First-principles data

compound	space group	theory	remark	result
Pt₂Cu₂Ga	R-3m	PET-OMat-S (machine-learned potential)	-	cell volume per atom 14 A^3/atom
BaSb₄O₆	P4/mmm	GGA-PBEsol	doubtful	spectral reflectance at 589 nm 34.40 %; index of refraction n for 589 nm light 3.063; imaginary part of the refractive index at 589 nm 1.473